Simulation summary

Within r²SCAN+rVV10, CuZnMnVSe4 [I-4] is found to have a calculated density of 5.04 g/cm³, an energy relative to competing phases of 119 meV per atom and a crystal binding energy relative to isolated atoms of 3.82 eV/atom.
Within r²SCAN, LiNdTeS [R-3m] is found to have a calculated density of 4.93 g/cm³ and an energy relative to competing phases of 56 meV per atom.
KSbO2 [C2/c] was studied in r²SCAN+rVV10, where its calculated density equals 4.43 g/cm³, its energy relative to competing phases equals -34 meV per atom and its crystal binding energy relative to isolated atoms equals 4.05 eV/atom.
Within r²SCAN+rVV10, La4Th2Sn2C [I4/mmm] is found to have a calculated density of 8.25 g/cm³ and a crystal binding energy relative to isolated atoms of 5.39 eV/atom.